Simulation summary

formula & case & functional & remark & harmonic frequency [cm⁻¹] \\
\hline
α-cristobalite SiO₂(101) surface with 4.9 single silanol groups per nm² & band of the wag of CH2 bonded to C and Si (mixed with the rock of CH3 bonded to C; one mode per cell) at the reacting site after the step O-H* + Si(nPr)Cl3 → O-Si(nPr)Cl2* + HCl, cell area 1.6 nm² & rev-vdW-DF2 & such values missed their lab check in r2SCAN+rVV10; the product may have lower forms & 1188 \\